Calculated properties

MnCN₂ in #166, O_N, sublattice concentration 1/16
functional: HSE
remark: doubtful: it includes the strain energy of another functional's geometry
ΔE_sub: 0.77 eV

Cs₂TeCl₄I₂ in #139, neutral V_Te, pure-element reservoirs, 36-atom supercell
functional: GGA-PBEsol
E_f: 4.72 eV

Ta₂CrC₃ in #164, neutral Cr_Ta (site 1 of 3), 48-atom simulation cell
functional: OFR2
DOS within ~0.4 eV of E_F: 0.382 states/eV per atom
spin polarisation near the Fermi level: 24.54 %
net spin magnetic moment per cell: 20.13 μB
maximum local spin moment: 2.368 μB

VMo₄ in #166
functional: r2SCAN+SOC
remark: doubtful: it includes the strain energy of another functional's geometry
formation energy from the elements: -0.09 eV per atom

Cs₂HfF₄Cl₂ in #12, Se_Cl, sublattice concentration 1/8
functional: r2SCAN+D3(BJ)-ATM
remark: doubtful: it relaxed to a cell whose proportions differ from the given one's by over 8%
computed largest gap near E_F: 3.670 eV
computed E_gap (HOMO-LUMO): 0.836 eV

Ca₅NbO₆ in #12
functional: r²SCAN
density ρ: 4.104 g/cm3
mean nearest-neighbour (NN) spacing: 2.304 Å
length of lattice vector a: 5.781 Å
unit cell dimension b: 10.01 Å
c-axis lattice parameter: 5.781 Å
lattice angle β of the conventional cell: 109.5 degrees

CoP₂O₇ in #5, neutral V_O (site 1 of 4), 30-atom simulation cell
functional: GGA-PBEsol
DOS within ~0.4 eV of E_F: 0.396 states/eV per atom
spin polarisation near the Fermi level: -59.46 %
net spin magnetic moment per cell: 5 μB
maximum local spin moment: 1.706 μB

Sc₄CuAuAg₆ in #107
functional: HSEsol
computed band gap E_g: 0.00 eV

WMoSSe3 in P-6m2, neutral Se vacancy (site 3 of 3), 36-atom cell
functional: HSE12
computed largest gap near E_F: 0.923 eV
computed E_gap (HOMO-LUMO): 0.923 eV

TiPdNi2Ge2 in P4mm, Ga substituting for Ge (next to 4 Ni, 4 Pd and 1 Ti), 1 in 8
functional: LDA
DOS within ~0.4 eV of E_F: 0.930 states/eV per atom
net spin magnetic moment per cell: 0.004 μB
maximum local spin moment: 0.000 μB

BaSrZnAs₂ in #36, Al_Zn, sublattice concentration 1/6
functional: GGA-PBEsol
computed largest gap near E_F: 0.476 eV
computed E_gap (HOMO-LUMO): 0.000 eV

TiVAl₂ in #123
functional: r2SCAN+rVV10
cell volume per atom: 14.9 Å^3/atom